DFT results

Formula, Case, Method, Remark, "Solution energy per barium atom from rock-salt BaO, releasing monoclinic ZrO2 [eV per Ba]"
isolated slab with 6 metal-atom layers built from bulk ferroelectric Pca21 ZrO2 in the (001) orientation, "polar axis c, 1×2 cell, with 2 × (OH⁻ added on the positive face and H⁺ added on the negative face), doped with 1 Ba for Zr and 1 O vacancy per 53 Å² cell, dopants in the outermost cation layer at the polarization's positive face", LDA on r²SCAN+rVV10 geometries, not checked against measurements; includes a lasting rearrangement of the host, -1.826